Cu2Ni5V(116) surface (I4/mmm, tetragonal), spin-paired calculation | RPBE | work function 4.6 eV
CoFe4 (I4/mmm, tetragonal) | OFR2 | density 8.41 g/cm³ | states at Fermi level 0.51 per eV per atom
Co2Fe8Si(201) surface (C2/m, monoclinic) | r2SCAN | surface energy 2.6 J/m²
PrO4N (Pcca, orthorhombic) | the RPA on parting layers (on PBEsol's orbitals, with r²SCAN+D4's spacing and relaxation) | exfoliation energy by the RPA 15.6 meV/Å²
1T-PtS2 (P-3m1) | HSE06 | calculated band gap 0.8 eV [experimental value: band gap 0.95 eV]
CoNd2La(031) surface (Pnma, orthorhombic) | r2SCAN | work function 3.0 eV
ordered InSe0.5S0.5 (R3m, rhombohedral) | r²SCAN+rVV10 | net moment 0.0 μB per atom
WCsN2 (Fd-3m, cubic) | r²SCANh | energy of formation -0.6 eV per atom
Sc3RhO6 (R-3) | G0W0@r²SCAN, before the exciton | calculated band gap by G0W0, before the exciton 3.84 eV
L21 GaMnCo2(110) surface, slab: large | RPBE | adsorption energy of H by RPBE -0.78 eV | adsorption energy of S by RPBE -2.371 eV | adsorption energy of H less that of S by RPBE 1.59 eV
Al4NiYGe2 (R-3m, rhombohedral) | PBEsol | density 4.57 g/cm³ | energy above competing phases -26 meV/atom | states at Fermi level 0.19 per eV per atom
CuSi(110) surface (Immm, orthorhombic) | PBEsol | surface energy 1.0 J/m²
W2HfN(001) surface (P4/nmm, tetragonal) | the study of adsorption in HSE06+D4 (starting from r²SCAN's structures) | adsorption energy of H by HSE06+D4 0.373 eV
AuInTe2 (I-42m) | r2SCAN | calculated band gap 1.4 eV
NiZnSi2O6 (C2/c, monoclinic) | HSE06 | energy of formation -2.4 eV per atom
ordered MgSn0.5Ge0.5P2 (I-4, tetragonal), vanadium incorporated on the Ge sublattice | the study of a defect (r²SCAN, against HSE06's band edges) | defect's formation energy in mid-gap, under the growth that favours it 1.69 eV | defect's formation energy in mid-gap on its cheapest site, under the growth that favours it 1.69 eV
CaAu10Zn2 (Fmmm) | r2SCAN | energy of formation -0.3 eV per atom
SnGaFe (I4mm, tetragonal) | r2SCAN | volume 16 Å³ per atom
ordered Sr0.5Ca0.5Zn (Pmc2_1, orthorhombic) | r2SCAN | energy of formation -0.2 eV per atom
Mg3CuAu4 (P4/mmm) | r2SCAN | net moment 0.0 μB per atom
HfScN2 (P6_3/mmc, hexagonal) | r2SCAN | density 9.12 g/cm³ | cohesive energy 7.03 eV/atom | states at Fermi level 0.333 per eV per atom
CaMg2Pt (Cmcm) | r²SCAN+rVV10 | density 5.26 g/cm³ | energy above competing phases 5 meV/atom | cohesive energy 3.64 eV/atom | states at Fermi level 0.55 per eV per atom
AlAgSeS (Cc, monoclinic) | r²SCAN+rVV10 | volume 23 Å³ per atom
orthorhombic gadolinium nickelate | r2SCAN | bulk modulus 191 GPa